First-principles data

La4Bi4O3S8F (I-42m) by r²SCAN+rVV10 → theoretical density 6.41 g/cc, decomposition energy (negative if stable) 3 meV atom⁻¹, cohesive energy E_c 5.10 eV atom⁻¹, DOS at the Fermi level 0.19 per eV per atom
VNICl3 (P-1) by r²SCAN+rVV10 → E_f -0.85 eV atom⁻¹